Formula, Space group, Method, Result
Mn1 P1 Pd1, #129, MACE-MPA-0 (machine-learned potential), shear modulus (Hill average) 38.69 GPa; Young's modulus (Hill average) 103.3 GPa; elastic constant C11 152.5 GPa; elastic constant C12 80.16 GPa; elastic constant C13 66.03 GPa; elastic constant C33 212.1 GPa
Al4 As6 B3 Sb1, #44, HSE06, energy of formation -0.15 eV/atom
Au4 Ca1 Sn4 Sr1, #99, GGA-PBEsol, energy of formation -0.55 eV/atom
Cd2 Mg1 Te4 Zn1, #156, PET-OMAD-S (machine-learned potential), shear modulus (Hill average) 14.29 GPa; Young's modulus (Hill average) 38.32 GPa; elastic constant C11 59.50 GPa; elastic constant C12 33.18 GPa; elastic constant C13 25.51 GPa; elastic constant C33 74.44 GPa
C1 Li1 N1 O1, #160, r²SCAN, mean electron mass 0.67 m_e
Hg3 Mg3 S4 Se2, #156, PET-OMAD-S (machine-learned potential), bulk modulus 53 GPa
Ru2Co3Ni, Pm, r²SCAN, density of states within about 0.4 eV of the Fermi level 1.033 states/eV per atom; spin polarisation near the Fermi level -27.45 %; largest spin moment on one atom 1.935 μB
Pt3AgNi4, P2/m, PET-OMat-S (machine-learned potential), bulk modulus 194 GPa